Calculated properties

We ran r2SCAN shifted to the HSE06 gap on IrP3O9 [P-1] and found that its zero-frequency electronic refractive index is 1.65, its ion-clamped dielectric constant is 2.72, its RI at 589 nm is 1.67, its long-wavelength Δn is 0.065, its Δn at 589 nm is 0.073 and its V_d is 50.

We ran r2SCAN+U on the rubidium lithium cerium bromide RbLi2CeBr6 [R-3] and found that its μ_0M_s is 0.032 T.

We ran DFT (r2SCAN) on half-Heusler BiCoZr and found that its electron effective mass m* is 1.40 m0.

When PaRb2OCl5 [I4mm] is calculated with r2SCAN+rVV10, the calculated band-gap energy is 3.61 eV.

When Pb3CaI2Br6 [C2/m] is calculated with r2SCAN+rVV10, the calculated direct band gap is 3.03 eV and the calculated band gap including spin-orbit coupling is 2.22 eV.

We ran hybrid DFT (HSE06) on lanthanum silver oxysulfide [P4/nmm] and found that its calculated direct band gap is 2.38 eV and its calculated band gap including spin-orbit coupling is 2.37 eV.

When Cu3GeO4 [Pmn21] is calculated with DFT (r2SCAN), the net magnetic moment μ is 0.12 μB per atom.

When the potassium copper cobalt fluoride K2Cu3CoF12 [P-1] is calculated with r2SCAN+U, the F 2p orbital occupancy per atom is 5.7 and the occupied F 2p band center relative to the valence band maximum is -3.00 eV.

We ran DFT (r2SCAN) on Zr4Ni7Ge6 [Im-3m] and found that its unscreened plasma frequency is 2.39 eV, its Fermi-surface rms average of v_F is 2.08 ×10⁵ m/s, its product of resistivity and mean free path is 20.2 ×10⁻¹⁶ Ω m² and its transport spin polarization is 33 %.

When the Mn-Co-Ir compound Mn6CoIr [Amm2] is calculated with DFT (r2SCAN), the average Bader volume of Mn is 12.3 Å³, the average Bader volume of Co is 14.2 Å³ and the average Bader volume of Ir is 21.0 Å³.

When the Fe-Cu-Al compound Fe5CuAl6 [Cmmm] is calculated with DFT (r2SCAN), the mean net atomic charge of Fe from Bader analysis is -1.08 e, the mean net atomic charge of Cu from Bader analysis is -1.06 e and the mean net atomic charge of Al from Bader analysis is 1.08 e.

We ran DFT (r2SCAN) on Ag2BiScSe4 [P2/m] and found that its conduction-band density-of-states effective mass is 0.25 m0, its N_C (300 K) is 3.2e+18 cm^-3, its spacing of the two lowest CBs is 0.44 eV, its m_h* is 0.22 m0, its m_h* (DOS) is 0.30 m0 and its effective density of states for holes at room temperature is 4e+18 cm^-3.